LC-ωPBE-D3(BJ)/SMD//B3LYP-D4 with no outer waters and a literature proton hydration energy gives the aqueous half-reaction [CrCl(H2O)5]²⁺ + e⁻ ⇌ [CrCl(H2O)4]⁺ + H2O (remark: the same calculation in ωB97M-V/SMD missed its lab check; the method's mean absolute error on like measurements is 0.44 V) a standard electrode potential vs SHE of 0.34 V.
ωB97M-V/C-PCM//B3LYP-D4 with no outer waters and a literature proton hydration energy predicts that the aqueous half-reaction [Au(OH)(H2O)3]²⁺ + 2 e⁻ ⇌ [Au(OH)(H2O)] + 2 H2O (remark: the same calculation in ωB97M-V/SMD missed its lab check) has a standard electrode potential vs SHE of 2.16 V.
ωB97M-V/SMD//B3LYP-D4 with no outer waters and a literature proton hydration energy gives the aqueous half-reaction [Ce(NH3)(H2O)8]⁴⁺ + e⁻ ⇌ [Ce(NH3)(H2O)8]³⁺ (remark: this method missed its lab check; the method's mean absolute error on like measurements is 0.49 V) a standard electrode potential vs SHE of 2.76 V.
ωB97M-V/SMD//B3LYP-D4 with 12 explicit outer waters gives the aqueous half-reaction [TiCl2(H2O)4]²⁺ + e⁻ ⇌ [TiCl2(H2O)4]⁺ (remark: the method's mean absolute error on like measurements is 0.19 V) a standard electrode potential vs SHE of 1.08 V.
PBE0-D3(BJ)/SMD//B3LYP-D4 with no outer waters gives the aqueous half-reaction [RuO2F3(H2O)]⁻ + 2 H⁺ + 2 e⁻ ⇌ [RuF3(OH)2(H2O)]⁻ (remark: the same calculation in ωB97M-V/SMD missed its lab check; the method's mean absolute error on like measurements is 0.38 V) a standard electrode potential vs SHE of 1.24 V.
ωB97M-V/C-PCM//B3LYP-D4 with no outer waters predicts that the aqueous half-reaction [MoCl2(OH)3(H2O)]⁻ + H⁺ + e⁻ ⇌ [MoCl2(OH)2(H2O)2]⁻ (remark: the same calculation in ωB97M-V/SMD missed its lab check) has a standard electrode potential vs SHE of -0.37 V.
PBE0-D3(BJ)/SMD//B3LYP-D4 with no outer waters gives the aqueous half-reaction [MoOF5]⁻ + H⁺ + e⁻ ⇌ [MoF5(OH)]⁻ (remark: the same calculation in ωB97M-V/SMD missed its lab check; the method's mean absolute error on like measurements is 0.38 V) a standard electrode potential vs SHE of 0.15 V.
r2SCAN-D4/SMD//B3LYP-D4 with 12 explicit outer waters gives the [Ru(OH)3(H2O)3]⁺/⁰ couple in water (remark: the method's mean absolute error on like measurements is 0.30 V) a standard electrode potential vs SHE of 0.06 V.
ωB97M-V/SMD//B3LYP-D4 with no outer waters and a literature proton hydration energy predicts that the aqueous half-reaction [Ru(C2H8N2)(H2O)4]³⁺ + e⁻ ⇌ [Ru(C2H8N2)(H2O)4]²⁺ (ligand, in any protonation state: ethylenediamine) (remark: this method missed its lab check; the method's mean absolute error on like measurements is 0.49 V) has a standard electrode potential vs SHE of 0.75 V.
r2SCAN-D4/SMD//B3LYP-D4 with 12 explicit outer waters gives the aqueous half-reaction [Cu(C5H7NO4)(H2O)3] + e⁻ ⇌ [Cu(C5H7NO4)(H2O)]⁻ + 2 H2O (ligand, in any protonation state: L-glutamate) (remark: the method's mean absolute error on like measurements is 0.30 V) a standard electrode potential vs SHE of -0.06 V.
PBE0-D3(BJ)/SMD//B3LYP-D4 with no outer waters and a literature proton hydration energy gives the [Mo(OH)3(H2O)3]⁺/⁰ couple in water (remark: the same calculation in ωB97M-V/SMD missed its lab check; the method's mean absolute error on like measurements is 0.38 V) a standard electrode potential vs SHE of -0.75 V.
r2SCAN-D4/SMD//B3LYP-D4 with no outer waters and a literature proton hydration energy predicts that the aqueous half-reaction [Sn(C6H4O2)(OH)2(H2O)2] + 2 e⁻ ⇌ [Sn(C6H4O2)(OH)2]²⁻ + 2 H2O (ligand, in any protonation state: catecholate) (remark: the same calculation in ωB97M-V/SMD missed its lab check; the method's mean absolute error on like measurements is 0.26 V) has a standard electrode potential vs SHE of -0.53 V.
r2SCAN-D4/SMD//B3LYP-D4 with no outer waters gives the aqueous half-reaction [CuO(H2O)4]⁺ + H2O + H⁺ + e⁻ ⇌ [Cu(OH)(H2O)5]⁺ (remark: the same calculation in ωB97M-V/SMD missed its lab check; the method's mean absolute error on like measurements is 0.26 V) a standard electrode potential vs SHE of 2.21 V.
ωB97M-V/C-PCM//B3LYP-D4 with no outer waters and a literature proton hydration energy gives the aqueous half-reaction [VO2Cl(H2O)3] + e⁻ ⇌ [VOCl(OH)2(H2O)]⁻ + H2O (remark: the same calculation in ωB97M-V/SMD missed its lab check) a standard electrode potential vs SHE of 1.02 V.
LC-ωPBE-D3(BJ)/SMD//B3LYP-D4 with no outer waters gives the aqueous half-reaction [Co(OH)4(H2O)2]⁻ + H⁺ + e⁻ ⇌ [Co(OH)3(H2O)]⁻ + 2 H2O (remark: the same calculation in ωB97M-V/SMD missed its lab check; the method's mean absolute error on like measurements is 0.44 V) a standard electrode potential vs SHE of 1.87 V.
ωB97M-V/SMD//B3LYP-D4 with no outer waters and a literature proton hydration energy gives the aqueous half-reaction [Cu(C2H8N2)2(H2O)2]²⁺ + e⁻ ⇌ [Cu(C2H8N2)2]⁺ + 2 H2O (ligand, in any protonation state: ethylenediamine) (remark: this method missed its lab check; the method's mean absolute error on like measurements is 0.49 V) a standard electrode potential vs SHE of -0.09 V.
r2SCAN-D4/SMD//B3LYP-D4 with 12 explicit outer waters predicts that the aqueous half-reaction [RuO2F2(H2O)2] + 2 H⁺ + 2 e⁻ ⇌ [RuF2(OH)2(H2O)2] (remark: the method's mean absolute error on like measurements is 0.30 V) has a standard electrode potential vs SHE of 0.97 V.
ωB97M-V/C-PCM//B3LYP-D4 with no outer waters predicts that the aqueous half-reaction [SnF2(OH)2(H2O)2] + 2 H⁺ + 2 e⁻ ⇌ [SnF2(H2O)] + 3 H2O (remark: the same calculation in ωB97M-V/SMD missed its lab check) has a standard electrode potential vs SHE of 0.36 V.
ωB97M-V/SMD//B3LYP-D4 with no outer waters and a literature proton hydration energy predicts that the aqueous half-reaction [SnF(H2O)5]³⁺ + 2 e⁻ ⇌ [SnF(H2O)3]⁺ + 2 H2O (remark: this method missed its lab check; the method's mean absolute error on like measurements is 0.49 V) has a standard electrode potential vs SHE of 1.19 V.
r2SCAN-D4/SMD//B3LYP-D4 with no outer waters predicts that the aqueous half-reaction [Au(OH)3(H2O)] + 2 H⁺ + 2 e⁻ ⇌ [Au(OH)(H2O)] + 2 H2O (remark: the same calculation in ωB97M-V/SMD missed its lab check; the method's mean absolute error on like measurements is 0.26 V) has a standard electrode potential vs SHE of 1.04 V.
r2SCAN-D4/SMD//B3LYP-D4 with 12 explicit outer waters predicts that the aqueous half-reaction [MoF(OH)3(H2O)2] + H⁺ + e⁻ ⇌ [MoF(OH)2(H2O)3] (remark: the method's mean absolute error on like measurements is 0.30 V) has a standard electrode potential vs SHE of -0.30 V.
LC-ωPBE-D3(BJ)/SMD//B3LYP-D4 with no outer waters predicts that the aqueous half-reaction [MoF2(OH)2(H2O)2] + H⁺ + e⁻ ⇌ [MoF2(OH)(H2O)3] (remark: the same calculation in ωB97M-V/SMD missed its lab check; the method's mean absolute error on like measurements is 0.44 V) has a standard electrode potential vs SHE of -0.12 V.
PBE0-D3(BJ)/SMD//B3LYP-D4 with no outer waters and a literature proton hydration energy gives the aqueous half-reaction [Cu(NH3)3(H2O)2]²⁺ + e⁻ ⇌ [Cu(NH3)3]⁺ + 2 H2O (remark: the same calculation in ωB97M-V/SMD missed its lab check; the method's mean absolute error on like measurements is 0.38 V) a standard electrode potential vs SHE of 0.31 V.
PBE0-D3(BJ)/SMD//B3LYP-D4 with no outer waters and a literature proton hydration energy gives the aqueous half-reaction [Co(C4H4O6)(H2O)4]⁺ + e⁻ ⇌ [Co(C4H4O6)(H2O)3] + H2O (ligand, in any protonation state: L-tartrate) (remark: the same calculation in ωB97M-V/SMD missed its lab check; the method's mean absolute error on like measurements is 0.38 V) a standard electrode potential vs SHE of 1.87 V.